{"formula": "CpRh(COD)* -> (COD)Rh(cyclo[CCHCHCHCH])* + H* on rhodium(100)", "case": "cod: 1,5-cyclooctadiene", "xc": "harmonic transition-state theory on rev-vdW-DF2", "remark": "this method missed its lab check on barriers", "log10 of the forward rate constant in s⁻¹ at 200 °C": 6.4, "log10 of the forward rate constant in s⁻¹ at 300 °C": 7.5, "log10 of the forward rate constant in s⁻¹ at 400 °C": 8.3, "log10 of the reactive sticking coefficient at 300 °C": 0.0}
{"formula": "Zn(C2H5)2* → Zn(C2H5)* + C2H5* on Mo(110) precovered with 10.7 F atoms/nm²", "case": "1.12 nm² of surface per periodic cell", "xc": "harmonic transition-state theory on optB88-vdW//rev-vdW-DF2", "remark": "the same calculation in rev-vdW-DF2 missed its lab check on clean surfaces' barriers; the layer rearranges into a higher form than its reference, and a lower one may exist; an adsorbed state may be short-lived; the layer has a lower arrangement that the search missed; no saddle, as the path falls straight to the products; may be too fast, as any rise to the separated fragments isn't counted", "log10 of the forward rate constant in s⁻¹ at 200 °C": 10.1, "log10 of the forward rate constant in s⁻¹ at 300 °C": 10.5, "log10 of the forward rate constant in s⁻¹ at 400 °C": 10.7}
{"formula": "reaction Ru(C6H6)(chd)* → Ru(chd)* + C6H6* on Ru(10-11)", "case": "chd: 1,3-cyclohexadiene", "xc": "harmonic transition-state theory on rev-vdW-DF2", "remark": "this method missed its lab check on barriers; the path may rise further; only an estimate, as no saddle converged; further bonds break past the saddle", "log10 of the forward rate constant in s⁻¹ at 200 °C": 8.0, "log10 of the forward rate constant in s⁻¹ at 300 °C": 8.8, "log10 of the forward rate constant in s⁻¹ at 400 °C": 9.4, "log10 of the reactive sticking coefficient at 300 °C": 0.0}
{"formula": "reaction Ir(EtCp)(CO)2* → Ir(CO)2* + (EtCp)* on Ir(111) precovered with 5.6 NH per nm²", "case": "1.61 nm² of surface per periodic cell", "xc": "harmonic transition-state theory on r2SCAN+rVV10//rev-vdW-DF2", "remark": "the same calculation in rev-vdW-DF2 missed its lab check on clean surfaces' barriers; the layer rearranges into a higher form than its reference, and a lower one may exist; an adsorbate's ring lies on the surface, and has nearly left its metal; the layer has a lower arrangement that the search missed; the barrier may be too high, as the path starts above the reactants' lowest state; the search may have missed a lower arrangement of the layer; no saddle, and the path may rise further; may be too fast, as any rise to the separated fragments isn't counted", "log10 of the forward rate constant in s⁻¹ at 200 °C": 3.7, "log10 of the forward rate constant in s⁻¹ at 300 °C": 5.4, "log10 of the forward rate constant in s⁻¹ at 400 °C": 6.6}
{"formula": "surface dissociation step CH2C(O)CHCC* + * → CHC(O)CHCC* + H* on Al/Ru-terminated RuAl(110)", "xc": "harmonic transition-state theory on RPBE//rev-vdW-DF2", "log10 of the forward rate constant in s⁻¹ at 200 °C": 5.3, "log10 of the forward rate constant in s⁻¹ at 300 °C": 6.7, "log10 of the forward rate constant in s⁻¹ at 400 °C": 7.6, "log10 of the site-normalized backward rate constant in s⁻¹ at unit coverages, 300 °C": 7.2}
{"formula": "reaction Ni(dmap)2* → Ni(CH3N(CH3)CH2C(CH3)O)(dmap)* + H* on Al/Ni-terminated NiAl(110) precovered with 4.9 C2H5 per nm²", "case": "1.64 nm² cell, dmap: 1-dimethylamino-2-propoxide", "xc": "harmonic transition-state theory on rev-vdW-DF2", "remark": "this method missed its lab check on clean surfaces' barriers; the barrier may be too high, as the path starts above the reactants' lowest state; may be too fast, as any rise to the separated fragments isn't counted", "log10 of the forward rate constant in s⁻¹ at 200 °C": 1.5, "log10 of the forward rate constant in s⁻¹ at 300 °C": 3.4, "log10 of the forward rate constant in s⁻¹ at 400 °C": 4.8, "log10 γ (reaction probability per gas-phase collision with the surface, no blocking by the layer, 300 °C)": -8.0}